Calculated properties

SevenNet-l3i5 (machine-learned potential) gives the (110) surface of half-Heusler ZrIrAs (F-43m) (8.6 Å film) a surface energy of 1.28 J/m².
r2SCAN gives LaRuFeSi2 (I-4m2, tetragonal) a formation energy of -0.67 eV per atom.